At the DFT-PBEsol level, the (001) surface of KHSe3 [P-1] (12.6 Å film) shows a valence band maximum below the vacuum level of 4.8 eV.